Simulation summary

At the GW (G₀W₀@PBE) level, PbTiO3 (space group Amm2) (+1.5% (001) biaxial strain) shows a calculated band gap of 3.99 eV.